Computed values

crystal, symmetry, case, theory, result, experiment
orthorhombic VCoGe, Pnma, -, r2SCAN meta-GGA, energy of formation -0.28 eV per atom, -
Sr6Ti2V3O16, I4/mmm, -, SCAN, volume 11.9 Å³ per atom, -
trigonal PbAs2O6, P-31m, -, HSE06 hybrid DFT, calculated least direct gap 4.39 eV; calculated band gap with spin-orbit coupling 3.82 eV; density 6.59 g/cm³; energy above competing phases -62 meV/atom, "density 6.42 g/cm³ (288 K, specific gravity 15/15 C, crystalline salt)"
MgSn(BO3)2, R-3, -, "a calculation of effective masses (r²SCAN on HSE06's structure, without spin-orbit coupling)", "density-of-states mass of the electrons 0.74 mₑ; density-of-states mass of the holes 12.97 mₑ; mean hole mass 3.40 mₑ; electrons' least distance to the next band, among the states near their edge 2.67 eV; electron mass in the lightest direction 0.58 mₑ; electron mass in the heaviest direction 1.36 mₑ", -
rhombohedral CaVO2, R-3m, "neutral vacancy on the vanadium sublattice, V-rich", r²SCAN+U, defect formation energy 1.77 eV, -
Mn2Al3, P4132, -, r2SCAN meta-GGA, net moment 0.00 μB per atom, -
trigonal MgHfBr6, P-31c, -, r²SCAN+rVV10, volume 29.6 Å³ per atom, -
monoclinic YInS2(001) surface, C2/m, -, r²SCAN+rVV10, surface energy 0.27 J/m², -
monoclinic indium germanate (In2Ge2O7), P21/c, -, r²SCAN+rVV10, shear modulus 55 GPa; Young's modulus 146 GPa, -
trigonal CsSc2ThAsTe3, P-3m1, -, r2SCAN meta-GGA, bulk modulus 47 GPa, -
LiSiB, P-6m2, -, r2SCAN meta-GGA, energy of formation -0.04 eV per atom, -
cubic Y7Ni22(111) surface, Fm-3m, -, r2SCAN meta-GGA, surface energy 1.89 J/m², -